We ran r²SCAN+D3(BJ)-ATM on NaBaTiBiO6 [F-43m] (at 12 GPa) and found that its volume is 12.3 Å³ per atom.

We ran GGA-PBEsol on CdAs$_{2}$ (cadmium arsenide) [I4$_{1}$22, No. 98] and found that its lattice constant a is 7.941 Å, its lattice constant c is 4.664 Å, its density is 5.923 g/cm³, its mean distance to the nearest neighbour is 2.530 Å, its shortest distance from Cd to its first shell of neighbours is 2.685 Å and its longest distance from Cd to its first shell of neighbours is 2.685 Å. Experimentally, CdAs2 (I4122) has a = 7.95, c = 4.67 Å (powder, X-ray diffraction) and a density of 5.64 g/cm³ (tetragonal).